ωB97M-V/C-PCM//B3LYP-D4 run on breaking of the Si-N bond by HF2⁻(aq) in SiN_x modeled as the cluster SiF3-NHSiH3, +1 explicit H2O, [etchant] = 1 M, associative route (remark: this method missed its lab check; the vibrations don't confirm a saddle; with so few waters the separated reactants lie too high, so the etchant seems too reactive) finished: G(TS1) − G(separated reactants) for Si–F formation at 25 °C = 26.8 kJ/mol
ωB97M-V/C-PCM//B3LYP-D4 run on wet-etch step in which HF and H3O⁺ in water jointly break the Sn-O bond of the SnO2 cluster model Sn(OH)F2-OSn(OH)3, 3 extra explicit H2O, [preassociated etchant] = 1 M, via initial coordination of the entering group to the metal (remark: this method missed its lab check; the vibrations don't confirm a saddle; includes the metal's uptake of water; the metal may hold too few waters; forms with a further bridge, which can be much lower, were left out) finished: G(TS1) − G(separated reactants) for Sn–F bond formation with H transfer at 25 °C = -114.8 kJ/mol